First-principles data

Within r2SCAN-D4/SMD//B3LYP-D4, Si–N bond cleavage by F⁻ in the silicon nitride cluster model SiF₃-NHSiH₃ in aqueous solution (1 further explicit water, etchant at 1 mol/L, associative path) (remark: this method missed its lab check; the change with temperature is unreliable; another path, with a much lower barrier, may be taken instead; with so few waters the separated reactants lie too high, so the etchant seems too reactive; ωB97M-V's Si-N barriers are far below those from measured etch rates) is found to have a base-10 logarithm of the per-bond Eyring rate in s⁻¹ at 80 °C and an etchant concentration of 1 mol L⁻¹ of 3.7.